- elemental silicon (Si) (Fd-3m), interstitial Zr at the perfect screw dislocation, Burgers vector 1/2⟨110⟩, line along ⟨110⟩, core structure: glide set, reconstructed with a double period, one defect per 15.4 Å of line: DFT-r2SCAN (remark: this method missed its lab check) Eb to the dislocation (Eb > 0 attractive), EF − E_VBM = 0.21 eV 1.55 eV, Eb to the dislocation (Eb > 0 attractive), EF − E_VBM = 0.57 eV 1.91 eV
- step H2O* → OH* + H* on hfac-precovered Ru(0001) (1.3 hfac/nm²), 1.59 nm² cell, hfac: hexafluoroacetylacetonate: harmonic transition-state theory on r²SCAN+rVV10//rev-vdW-DF2 (remark: the same calculation in rev-vdW-DF2 missed its lab check on clean surfaces' barriers; the barrier may be too high, as the path starts above the reactants' lowest state) lg(k_fwd/s⁻¹) at 200 °C 0.4, lg(k_fwd/s⁻¹) at 300 °C 2.7, lg(k_fwd/s⁻¹) at 400 °C 4.4, log10 of the site-normalized backward rate constant in s⁻¹ at unit coverages, 300 °C -0.2
- zinc on the hafnium site near the interface of a-HfO2 on a-InGa3Zn2O8, a-HfO2 side, 1.3 Å from interface 2, site with 6 O nearest neighbors: DFT-HSE06 (remark: one site in one model; a metastable level; not converged with the cell's size; this method missed its lab check) Fermi level above the amorphous InGa3Zn2O8 VBM at which charge states -1 and -2 have equal formation energy 1.30 eV, EC − Et (-1/-2, a-InGa3Zn2O8) 1.57 eV, Fermi level above the amorphous HfO2 VBM at which charge states -1 and -2 have equal formation energy 1.22 eV, EC − Et (-1/-2, a-HfO2) 4.33 eV
- hydroxylated m-HfO2(001) slab with 7.6 bridge-bonded OH per nm² of surface, C atom (in C5H5Mg; bonded to H, 2 C and Mg; one of 5 alike) of the adsorbed product of the step O-H* + MgCp2 → O-Mg(C5H5)* + CpH, adsorption density 0.95 nm⁻²: r²SCAN on r²SCAN+rVV10 geometries (remark: the product may have lower forms) ground-state Bader charge of C -0.17 e, final-state Bader charge of C, including the core-hole charge -1.27 e, number of electrons gained by the adsorbate on core-hole formation from Bader analysis, which overestimates the charge transfer 0.10, peak-to-peak variation of the initial-state carbon 1s shift among like atoms 0.08 eV
- amorphous W36Si14N50 with one W atom replaced by Mg, arithmetic mean over sites: PBEsol on r²SCAN geometries (remark: not checked against measurements; a learned potential made the glass; only 1 site gave a value; sites were chosen for an easy hop of the host's atom) binding energy of the solute–V_W pair at neighbouring sites (positive = bound) 0.72 eV, activation energy of the vacancy hop relative to that of W itself (difference in barriers minus vacancy binding) -0.84 eV
- aqueous species WOF5²⁻, octahedrally coordinated, doublet spin state: B3LYP-D4/C-PCM with 12 explicit outer waters av. W–F bond distance 2.001 Å, average W–O(oxo) bond length 1.729 Å, hydrogen-bond number NHB (donor: solute, acceptor: outer waters) 0.00, number of HOH···solute hydrogen bonds from the outer waters 7
- amorphous indium gallium zinc oxide with an atomic ratio of In:Ga:Zn = 3:2:1, O atom (bonded to 4 In; 2.77 Å from the defect) at an O vacancy holding one H (charge +1; as H on metal; the missing O was bonded to 3 In; nearest metals In at 2.0 Å, In at 2.5 Å, In at 3.2 Å, In at 3.3 Å and Ga at 3.5 Å): HSE06 on r²SCAN geometries (remark: such values missed their lab check; a learned potential made the glass) nuclear quadrupole coupling constant C_Q of ¹⁷O -2.90 MHz
- atomic C on ferromagnetic Ni(111) facets, C coverage 2.1 atoms/nm², lowest-energy site: r²SCAN+rVV10 on rescaled rev-vdW-DF2 geometries (remark: the same calculation in rev-vdW-DF2 missed its lab check on pure metals) C adsorption energy relative to gas-phase CH4 − 2 H2 (negative = exothermic) 2.36 eV
- Cl on O's site in amorphous In-Ga-Zn oxide (In:Ga:Zn = 5:1:6), at an O site originally bonded to Ga at 1.82 Å, In at 2.13 Å, In at 2.19 Å: DD-PBE0 (remark: a learned potential made the glass; not checked against measurements; one site in one model; the ion has left its site, so it's more like an interstitial near a neutral vacancy; includes a lasting rearrangement of the glass) E_CBM - E(+/-) -0.91 eV
- dissociation of adsorbed MoCl5 into adsorbed MoCl4 and Cl on I-covered, Si-terminated tetragonal MoSi2(112) (5.6 I nm⁻²), 1.24 nm² of surface per periodic cell: optB88-vdW//rev-vdW-DF2 (remark: the same calculation in rev-vdW-DF2 missed its lab check on clean surfaces' barriers; the surface itself rearranges; the layer rearranges into a higher form than its reference, and a lower one may exist; the search may have missed a lower arrangement of the layer) activation energy (Ea) relative to the adsorbed reactant state 0.24 eV, Ea,rev (from separately adsorbed products) 0.11 eV
- glassy MgSiO3, reaction Mg-O + NH3 → Mg-NH2 + H-O of one molecule with one Mg-O bond, at one typical 1.96 Å bond of the attacked MgO4 unit, leaving-group O attached to 1 Si and 3 Mg, its other bonds at 90°, 95° and 156° to this one: PBE0-D3(BJ) on r²SCAN+rVV10 geometries (remark: barely checked against measurements; a learned potential made the glass; other bonds change too; probably about 0.2 eV too low, to judge by coupled cluster on molecules; the search is unsure in glasses with a metal; the attacked bond doesn't fully break) barrier height ΔE‡ relative to the infinitely separated molecule and glass 2.07 eV, reaction barrier measured from the molecule's most stable state beside the bond 1.43 eV
- hafnium zirconate (HfZrO4) (Pc), Y replacing Zr neighboring Ti replacing Hf, polar orthorhombic phase, Hf and Zr in alternate (001) planes, charge 0, spin 1/2, about C1 symmetry, nucleus: O with 2 Hf at 2.07 to 2.12 Å, 1 Zr at 2.21 Å and 1 Y at 3.02 Å, 2.78 Å from the atom with the most spin: r²SCAN on HSE06 geometries (remark: a lower, rearranged state exists) electric quadrupole interaction constant eQV_zz/h of O-17 0.78 MHz, N↑ − N↓ in the atom's Voronoi cell 0.036 electrons